We ran r²SCAN on Ti2MnFe3 [R-3m, rhombohedral] and found that its colour CIELAB (L*) is 83, its colour CIELAB (a*) is -1, its colour CIELAB (b*) is 9 and its colour CIELAB (C*) is 9.

When Y2IrCu [P4/mmm, tetragonal] is calculated with r²SCAN, the colour CIELAB (L*) is 73, the colour CIELAB (a*) is 6, the colour CIELAB (b*) is 5 and the colour CIELAB (C*) is 8.